Computed values

Zn3Si2GeS9, sheet | PBE+D3(BJ) (remark: doubtful: it includes the strain energy of another functional's geometry) | enthalpy of mixing from the two-dimensional end members ZnSiS3 and ZnGeS3 of the same structure type: -25.09 meV per atom
Zn3SiGe2S9, sheet | PET-OMAD-S (machine-learned potential) (remark: doubtful: the cell and its end members may not have kept one structure) | enthalpy of mixing from the two-dimensional end members ZnSiS3 and ZnGeS3 of the same structure type: -7.005 meV per atom